* gas-phase CH3⁺ formation via e⁻ + CF3CH2CH3 → CF3CH2 + CH3⁺ + 2e⁻, parent molecule: 1,1,1-trifluoropropane: ωB97M-V//ωB97X-D3(BJ) thermochemical threshold at 0 K 13.74 eV